ordered La$_{3}$GeTe$_{1.5}$Se$_{0.5}$ in C2/m, monoclinic, (100) surface plane, outermost layer La, subsurface LaGeTe by r²SCAN+rVV10 → tensile surface stress averaged over directions 0.8 N/m
BaZrO3 in I4/mcm, N on O's site, site 4a at 0 0 0.25 by r²SCAN with HSE06 band edges → emission width at 300 K (electron capture at charge 0) 0.68 eV
InO$_{6}$RhSr$_{3}$ in R$\bar{3}$c, rhombohedral, Mg substituting for In (Mg$_{In}$) by r²SCAN with HSE06 band edges (remark: further charges may be stable) → zero phonon line (electron capture at charge 0) 2.36 eV, relaxation energy (electron capture at charge 0) 0.69 eV, mean phonon energy (electron capture at charge 0) 62 meV, lower bound on the Huang Rhys factor (electron capture at charge 0) 11.1, classical barrier to nonradiative capture (electron capture at charge 0) 1.01 eV, emission peak if radiative (electron capture at charge 0) 1.67 eV
B$_{3}$FMg$_{5}$O$_{9}$ in Pnma, orthorhombic, F monovacancy (V$_{F}$), in the growth that favours it most by r²SCAN with HSE06 band edges → formation energy with Fermi level at valence band top (charge +1) -2.71 eV, formation energy with Fermi level at valence band top (charge 0) 1.88 eV, formation energy with Fermi level at valence band top (charge -1) 7.46 eV
Ag$_{2}$F$_{6}$Fe in C2/m, monoclinic, (010) surface plane, outermost layer Ag, subsurface 2 F by r²SCAN → surface energy 0.37 J/m2
CdCu$_{2}$S$_{2}$SiTe$_{2}$ in C2, monoclinic, (110) surface plane, outermost layer a half-occupied layer of Cd, subsurface S, from the bulk band edges by HSE → ionization potential 5.61 eV
C20H44Li2N4 in P-1, (100) surface, ending in H (out of 3 H) over 2 H (out of 3 H) and CH, from the bulk band edges by HSE → ionization potential 4.10 eV
ZnO, Ag migration by the interstitial mechanism, wurtzite, charge +1 by r²SCAN (remark: this method missed its lab check) → migration barrier (within the (0 0 1) plane) 0.41 eV
BaZnSnS4 in Fdd2, K on Ba's site, site 8a at 0 0 0.5 by r²SCAN+rVV10 with HSE06 band edges (remark: further charges may be stable) → unpaired electrons (charge 0) 1, unpaired electrons (charge -1) 0.00
La2ZnO4 in Pnma, neutral O vacancy, site 4c at 0.25 0.25 0.04, O-rich by r²SCAN → unrelaxed formation energy 5.03 eV, change of net moment 0.0 μB
diselenium pentoxide (Se$_{2}$O$_{5}$) in P2$_{1}$/c, monoclinic, (10$\bar{1}$) surface plane, outermost layer a half-occupied layer of O, subsurface O, O, SeO, a half-occupied layer of O and Se by r²SCAN+rVV10 → tensile surface stress averaged over directions 0.1 N/m
Cs3Bi2Br9 in P-3m1, (0001) surface, ending in CsBr3 over Bi by r²SCAN+rVV10 → surface energy 0.13 J/m2
GaZn$_{5}$Zr$_{6}$ in Immm, orthorhombic, (011) surface plane, outermost layer a half-occupied layer of Zn, subsurface Zr, Zn, Zr, Zn, Zr and Ga by r²SCAN → surface energy 1.88 J/m2
monoclinic InSe in C2/m, F on Se's site, in the growth that favours it most by r²SCAN+rVV10 with HSE06 band edges → formation energy with Fermi level at valence band top (charge +1) -0.15 eV, formation energy with Fermi level at valence band top (charge -1) 2.23 eV
LuV$_{0.5}$As$_{0.5}$O$_{4}$ in I4$_{1}$/amd, tetragonal, random solid solution by r²SCAN → formation energy -2.91 eV/atom
ordered Hf$_{0.5}$Zr$_{0.5}$O$_{2}$ in Pc, monoclinic, pair made of Sr substituting for Hf and Al substituting for Hf (Sr$_{Hf}$–Al$_{Hf}$), an ordered alloy by HSE → metastable transition level above valence band (-2/-3) 1.54 eV, metastable transition level below conduction band (-2/-3) 4.04 eV
InAlSb2 in P-4m2, (001) surface, ending in half a plane of In over Sb, from the bulk band edges by r²SCAN+rVV10 → electron affinity 3.57 eV
hexagonal digallium trisulfide, O substituting for S (O$_{S}$), site 6a at 0.01 0.67 0.71 by r²SCAN with HSE06 band edges → zero phonon line (electron capture at charge +1) 2.74 eV, relaxation energy (electron capture at charge +1) 0.49 eV, mean phonon energy (electron capture at charge +1) 33 meV, lower bound on the Huang Rhys factor (electron capture at charge +1) 14.9, classical barrier to nonradiative capture (electron capture at charge +1) 2.60 eV, emission peak if radiative (electron capture at charge +1) 2.25 eV
Ta2S in Pbcm, (100) surface, ending in 2 S over Ta by r²SCAN → outer atoms move out from slab middle (S) 0.11 Å
4H-SiC in P63mc, Ga on Si's site next to Mg on Si's site by HSE → transition level above valence band (0/-1) 0.66 eV, transition level below conduction band (0/-1) 2.48 eV, transition level above valence band (-1/-2) 1.06 eV, transition level below conduction band (-1/-2) 2.08 eV, transition level above valence band (-2/-3) 1.87 eV, transition level below conduction band (-2/-3) 1.27 eV
ordered Zr$_{0.5}$Ti$_{0.5}$ in Amm2, orthorhombic, (100) surface plane, outermost layer Zr$_{3}$Ti$_{2}$, subsurface Zr$_{2}$Ti$_{3}$ by r²SCAN → work function 4.25 eV
O$_{24}$P$_{6}$Ti$_{3}$W in R3, rhombohedral, F substituting for O (F$_{O}$), site 9b at 0.02 0.82 0.05 by r²SCAN with HSE06 band edges (remark: further charges may be stable) → zero phonon line (hole capture at charge 0) 2.83 eV, relaxation energy (hole capture at charge 0) 0.80 eV, mean phonon energy (hole capture at charge 0) 115 meV, lower bound on the Huang Rhys factor (hole capture at charge 0) 6.9, classical barrier to nonradiative capture (hole capture at charge 0) 1.30 eV, emission peak if radiative (hole capture at charge 0) 2.03 eV
AsCdGeP in Cc, monoclinic, Tm substituting for Cd (Tm$_{Cd}$) by HSE (remark: further charges may be stable; 4f levels left out) → transition level above valence band (+1/0) 1.03 eV, transition level below conduction band (+1/0) 0.00 eV
LuNb6Cl18 in R-3, (01-12) surface, ending in 2 Cl over Cl by r²SCAN+rVV10 → tensile surface stress averaged over directions 0.1 N/m
DySe$_{2}$Tl in R$\bar{3}$m, rhombohedral, antisite Tl on the Se sublattice (Tl$_{Se}$), in the growth that favours it most by r²SCAN+rVV10 with HSE06 band edges (remark: further charges may be stable) → formation energy with Fermi level in mid gap 2.61 eV
MgP$_{4}$Si$_{2}$Sr in I$\bar{4}$, tetragonal, (110) surface plane, outermost layer P, subsurface MgSi, from the bulk band edges by r²SCAN → electron affinity 3.92 eV
monoclinic CaGe$_{2}$O$_{5}$, antisite Ge on the Ca sublattice (Ge$_{Ca}$), in the growth that favours it most by r²SCAN with HSE06 band edges (remark: further charges may be stable) → formation energy with Fermi level in mid gap 1.18 eV
CaLaPdZn in Amm2, orthorhombic, (100) surface plane, outermost layer LaZn, subsurface CaPd and, on the other side, outermost layer CaPd, subsurface LaZn by r²SCAN → mean surface energy 0.88 J/m², mean tensile surface stress averaged over directions 0.9 N/m
monoclinic hafnium dioxide, pair made of Al substituting for Hf and Al substituting for Hf (Al$_{Hf}$–Al$_{Hf}$) by HSE (remark: the host may rearrange around Al_Hf–Al_Hf(+2); a lower state of Al_Hf–Al_Hf(+2) may be missing) → metastable transition level above valence band (+2/+1) 1.01 eV, metastable transition level below conduction band (+2/+1) 4.67 eV
mullite-type Al$_{4}$Bi$_{2}$O$_{9}$, Al monovacancy (V$_{Al}$), site 4e at 0 0 0.26 by HSE (remark: further charges may be stable) → transition level above valence band (+1/0) 1.16 eV, transition level below conduction band (+1/0) 2.94 eV, transition level above valence band (0/-1) 1.24 eV, transition level below conduction band (0/-1) 2.85 eV, transition level above valence band (-1/-2) 1.36 eV, transition level below conduction band (-1/-2) 2.74 eV
FeMn$_{2}$Si in F$\bar{4}$3m, cubic, (111) surface plane, outermost layer Mn, subsurface Fe by r²SCAN → work function 3.67 eV
tungsten(IV) oxide (WO$_{2}$) in P4$_{2}$/mnm, tetragonal, neutral W monovacancy (V$_{W}$), W-rich by r²SCAN+U → unrelaxed formation energy 6.09 eV, change of net moment -6 μB